First-principles data

According to HSE, MnPd2PtO6 (Cmmm) has an energy of formation of -0.73 eV per atom.